ωB97M-V//r2SCAN+rVV10 gives acetylacetone (enol) adsorbed on amorphous SiO2 with 2.1 OSiMe3 and 2.1 OH per nm² (intact molecule, surface coverage 0.69 nm^-2) (remark: not checked against measurements; one small patch, and a learned potential made the glass; the surface is metastable, as it has a lower form; at best metastable, as a reacted form is lower in r2SCAN+rVV10) an adsorption energy E_ads (negative = exothermic) of -0.78 eV.

r2SCAN+rVV10 predicts that β-phase Si3N4(0001) with 6.0 OH and 6.0 NH per square nanometre and O3 adsorbed on it (intact molecule, surface coverage 0.67 nm^-2) (remark: not checked against measurements; the gap nearly closes, so it's sensitive to the cell and method; the surface is metastable, as it has a lower form) has an adsorption energy E_ads (negative = exothermic) of -0.39 eV.

HSE06-D3//r2SCAN+rVV10 gives adsorbed Cl2 on the hydroxylated (-111) surface of monoclinic HfO2, with 2.3 terminal and 2.3 bridging OH groups per nm² (intact molecule, surface coverage 0.76 nm^-2) (remark: not checked against measurements) an adsorption energy E_ads (negative = exothermic) of -0.65 eV.

HSE06-D3//r2SCAN+rVV10 gives N,N'-diisopropylformamidine adsorbed on hydroxylated α-Al2O3(0001), with 15.3 bridging OH per nm² (intact molecule, surface coverage 0.73 nm^-2) (remark: not checked against measurements) an adsorption energy E_ads (negative = exothermic) of -1.13 eV.

RPBE-D3//r2SCAN+rVV10 predicts that Si(100)-(2×1) with one OH and one H on each dimer (OH all on the same side of the row) and adsorbed Si2Cl6 (intact molecule, surface coverage 0.85 nm^-2) (remark: not checked against measurements) has an adsorption energy E_ads (negative = exothermic) of -0.49 eV.

rev-vdW-DF2 gives H2O/Mo(111) (remark: this method missed its lab check) an E_ads (negative if bound) of -0.77 eV.

rev-vdW-DF2 gives SiMe2Cl2 adsorbed on Ru(0001), with a quarter layer of O in hcp hollows (2×2) (coverage 0.99 per nm², intact) (remark: not checked against measurements; at best metastable, as a reacted form is lower in r2SCAN+rVV10) an adsorption energy E_ads (negative = exothermic) of -0.79 eV.